Simulation summary

YPt2B2 (C2/c) | r2SCAN | Bader partial charge averaged over Y sites 1.87 e | Bader partial charge averaged over Pt sites -0.94 e | Bader partial charge averaged over B sites 0.01 e
tetragonal GaNi2V (#123) | r2SCAN | Bader partial charge averaged over Ni sites -0.62 e | Bader partial charge averaged over V sites 0.97 e | Bader partial charge averaged over Ga sites 0.28 e
cubic Cu4HfIn (#216) | r2SCAN | Bader partial charge averaged over Hf sites 1.51 e | Bader partial charge averaged over Cu sites -0.39 e | Bader partial charge averaged over In sites 0.07 e
RhPt6Sb (P4/mmm) | r2SCAN | Bader partial charge averaged over Rh sites 0.33 e | Bader partial charge averaged over Pt sites -0.23 e | Bader partial charge averaged over Sb sites 1.03 e
Ca5CuAg2 (Pbam) | r2SCAN | Bader partial charge averaged over Ca sites 1.26 e | Bader partial charge averaged over Cu sites -2.27 e | Bader partial charge averaged over Ag sites -2.01 e
tetragonal PbPt2Yb2 (#127) | r2SCAN | Bader partial charge averaged over Yb sites 1.46 e | Bader partial charge averaged over Pt sites -1.36 e | Bader partial charge averaged over Pb sites -0.20 e
monoclinic Ag2SnTe2 (#15) | r2SCAN+rVV10 | Bader partial charge averaged over Ag sites 0.09 e | Bader partial charge averaged over Sn sites 0.68 e | Bader partial charge averaged over Te sites -0.43 e
monoclinic AgCuGa2Po2Se2 (#5) | r2SCAN+rVV10 | Bader partial charge averaged over Cu sites 0.31 e | Bader partial charge averaged over Ag sites 0.20 e | Bader partial charge averaged over Ga sites 0.76 e | Bader partial charge averaged over Po sites -0.28 e | Bader partial charge averaged over Se sites -0.73 e
rhombohedral CuLaNi2 (#160) | r2SCAN | Bader partial charge averaged over La sites 1.43 e | Bader partial charge averaged over Ni sites -0.49 e | Bader partial charge averaged over Cu sites -0.45 e
orthorhombic GaMo3S6 (#44) | r2SCAN | Bader partial charge averaged over Ga sites 1.29 e | Bader partial charge averaged over Mo sites 1.26 e | Bader partial charge averaged over S sites -0.84 e
Nb3Ni (Cmmm) | r2SCAN | Bader partial charge averaged over Nb sites 0.25 e | Bader partial charge averaged over Ni sites -0.75 e
rhombohedral BaGaPt2 (#166) | r2SCAN | Bader partial charge averaged over Ba sites 1.32 e | Bader partial charge averaged over Pt sites -0.94 e | Bader partial charge averaged over Ga sites 0.56 e
LaHf5 (P-62m) | r2SCAN | Bader partial charge averaged over La sites 0.59 e | Bader partial charge averaged over Hf sites -0.12 e
tetragonal AgMg2Y3 (#123) | r2SCAN | Bader partial charge averaged over Y sites 1.21 e | Bader partial charge averaged over Mg sites -0.85 e | Bader partial charge averaged over Ag sites -1.93 e
orthorhombic La4O4Se3 (#38) | r2SCAN | Bader partial charge averaged over La sites 2.05 e | Bader partial charge averaged over O sites -1.36 e | Bader partial charge averaged over Se sites -0.92 e
cubic RbBH4 (F-43m) | r2SCAN | Bader partial charge averaged over Rb sites 0.87 e | Bader partial charge averaged over B sites 1.79 e | Bader partial charge averaged over H sites -0.67 e